DFT results

At the r²SCAN level, RhSbS<sub>3</sub> in No. 62 shows a mean Rh on-site force constant of 268 N/m, a mean Sb on-site force constant of 116 N/m and a mean S on-site force constant of 147 N/m. At the r²SCAN level, Tb<sub>2</sub>BaO<sub>4</sub> in No. 62 shows a mean Ba on-site force constant of 118 N/m, a mean Tb on-site force constant of 227 N/m and a mean O on-site force constant of 133 N/m. According to r²SCAN, hcp Zn in P63/mmc has a mean Zn on-site force constant of 70 N/m. According to r²SCAN+rVV10, Ga<sub>2</sub>Mg<sub>2</sub>Te<sub>5</sub> in No. 164 has a mean Mg on-site force constant of 62 N/m, a mean Ga on-site force constant of 120 N/m and a mean Te on-site force constant of 93 N/m. According to r²SCAN, SrZr<sub>4</sub>As<sub>6</sub>O<sub>24</sub> in No. 148 has a mean Sr on-site force constant of 79 N/m, a mean Zr on-site force constant of 378 N/m, a mean As on-site force constant of 813 N/m and a mean O on-site force constant of 277 N/m. According to r²SCAN+rVV10, Mo<sub>3</sub>WS<sub>8</sub> in No. 187 has a mean W on-site force constant of 446 N/m, a mean Mo on-site force constant of 422 N/m and a mean S on-site force constant of 214 N/m. According to r²SCAN, Cu<sub>2</sub>Ba<sub>3</sub>O<sub>4</sub>F<sub>2</sub> in No. 139 has a mean Ba on-site force constant of 115 N/m, a mean Cu on-site force constant of 189 N/m, a mean O on-site force constant of 118 N/m and a mean F on-site force constant of 36 N/m. At the r²SCAN+U level, FeNiCuF<sub>6</sub> in No. 102 shows a mean Cu on-site force constant of 175 N/m, a mean Ni on-site force constant of 225 N/m, a mean Fe on-site force constant of 206 N/m and a mean F on-site force constant of 107 N/m. According to r²SCAN, CdCsP<sub>3</sub>O<sub>9</sub> in No. 62 has a mean Cs on-site force constant of 36 N/m, a mean Cd on-site force constant of 141 N/m, a mean P on-site force constant of 1029 N/m and a mean O on-site force constant of 379 N/m. According to r²SCAN, Pt2AuS4 in P2/m has a mean Pt on-site force constant of 303 N/m, a mean Au on-site force constant of 54 N/m and a mean S on-site force constant of 178 N/m. According to r²SCAN+rVV10, In<sub>2</sub>SiS<sub>3</sub> in No. 2 has a mean In on-site force constant of 32 N/m, a mean Si on-site force constant of 301 N/m and a mean S on-site force constant of 136 N/m. At the r²SCAN level, Ag<sub>2</sub>La<sub>2</sub>O<sub>2</sub>TeSe in No. 99 shows a mean Ag on-site force constant of 42 N/m, a mean La on-site force constant of 161 N/m, a mean O on-site force constant of 123 N/m, a mean Te on-site force constant of 86 N/m and a mean Se on-site force constant of 76 N/m. At the r²SCAN level, HfBiCa<sub>2</sub>O<sub>6</sub> in No. 146 shows a mean Ca on-site force constant of 131 N/m, a mean Bi on-site force constant of 268 N/m, a mean Hf on-site force constant of 317 N/m and a mean O on-site force constant of 141 N/m. According to r²SCAN, Nd2MgCu2 in P4/mbm has a mean Nd on-site force constant of 71 N/m, a mean Mg on-site force constant of 46 N/m and a mean Cu on-site force constant of 52 N/m. According to r²SCAN+rVV10, CrAgP<sub>2</sub>Se<sub>6</sub> in No. 5 has a mean Ag on-site force constant of 25 N/m, a mean Cr on-site force constant of 153 N/m, a mean P on-site force constant of 287 N/m and a mean Se on-site force constant of 123 N/m. According to r²SCAN, Y2Be2SiO7 in P-421m has a mean Y on-site force constant of 229 N/m, a mean Be on-site force constant of 279 N/m, a mean Si on-site force constant of 752 N/m and a mean O on-site force constant of 287 N/m. At the r²SCAN+rVV10 level, anti-Th3P4-type La<sub>4</sub>Sb<sub>3</sub> shows a mean La on-site force constant of 74 N/m and a mean Sb on-site force constant of 89 N/m. At the r²SCAN+rVV10 level, NiAu<sub>2</sub>(NH<sub>3</sub>)<sub>2</sub>(CN)<sub>4</sub> in No. 15 shows a mean Ni on-site force constant of 199 N/m, a mean Au on-site force constant of 203 N/m, a mean C on-site force constant of 729 N/m, a mean N on-site force constant of 723 N/m and a mean H on-site force constant of 275 N/m. At the r²SCAN+U level, BaNi<sub>3</sub>V<sub>2</sub>O<sub>10</sub>H<sub>2</sub> in No. 166 shows a mean Ba on-site force constant of 54 N/m, a mean Ni on-site force constant of 228 N/m, a mean V on-site force constant of 766 N/m, a mean O on-site force constant of 268 N/m and a mean H on-site force constant of 234 N/m. At the r²SCAN+rVV10 level, ZnHgTe<sub>2</sub> in No. 122 shows a mean Hg on-site force constant of 65 N/m, a mean Zn on-site force constant of 84 N/m and a mean Te on-site force constant of 115 N/m. According to r²SCAN, NbMg<sub>2</sub>N<sub>3</sub> in No. 15 has a mean Mg on-site force constant of 157 N/m, a mean Nb on-site force constant of 493 N/m and a mean N on-site force constant of 251 N/m. At the r²SCAN level, BiAgOSe in No. 129 shows a mean Ag on-site force constant of 58 N/m, a mean Bi on-site force constant of 116 N/m, a mean O on-site force constant of 112 N/m and a mean Se on-site force constant of 70 N/m. According to r²SCAN+rVV10, SnMnCu<sub>2</sub>Te<sub>3</sub>S in No. 8 has a mean Cu on-site force constant of 65 N/m, a mean Mn on-site force constant of 92 N/m, a mean Sn on-site force constant of 151 N/m, a mean Te on-site force constant of 117 N/m and a mean S on-site force constant of 131 N/m. At the r²SCAN level, Na<sub>2</sub>HPO<sub>4</sub>·H<sub>2</sub>O in No. 2 shows a mean Na on-site force constant of 55 N/m, a mean H on-site force constant of 248 N/m, a mean P on-site force constant of 1033 N/m and a mean O on-site force constant of 399 N/m. At the r²SCAN+rVV10 level, Cs2PdI6 in Fm-3m shows a mean Cs on-site force constant of 23 N/m, a mean Pd on-site force constant of 190 N/m and a mean I on-site force constant of 50 N/m. According to r²SCAN, Ag2TiI6O18 in R-3 has a mean Ag on-site force constant of 25 N/m, a mean Ti on-site force constant of 302 N/m, a mean I on-site force constant of 543 N/m and a mean O on-site force constant of 204 N/m. According to r²SCAN, double perovskite neodymium magnesium titanate has a mean Nd on-site force constant of 209 N/m, a mean Mg on-site force constant of 188 N/m, a mean Ti on-site force constant of 345 N/m and a mean O on-site force constant of 183 N/m. According to r²SCAN, high-temperature clinoenstatite (magnesium metasilicate) has a mean Mg on-site force constant of 173 N/m, a mean Si on-site force constant of 757 N/m and a mean O on-site force constant of 340 N/m. At the r²SCAN+U level, VScLa<sub>2</sub>O<sub>6</sub> in No. 14 shows a mean La on-site force constant of 176 N/m, a mean Sc on-site force constant of 280 N/m, a mean V on-site force constant of 313 N/m and a mean O on-site force constant of 160 N/m. According to r²SCAN, Ir<sub>3</sub>Fe in No. 221 has a mean Fe on-site force constant of 131 N/m and a mean Ir on-site force constant of 209 N/m. According to r²SCAN, CoFeMn<sub>6</sub> in No. 123 has a mean Mn on-site force constant of 133 N/m, a mean Fe on-site force constant of 144 N/m and a mean Co on-site force constant of 148 N/m. According to r²SCAN+rVV10, LiSO3F in C2/m has a mean Li on-site force constant of 68 N/m, a mean S on-site force constant of 1344 N/m, a mean O on-site force constant of 422 N/m and a mean F on-site force constant of 215 N/m.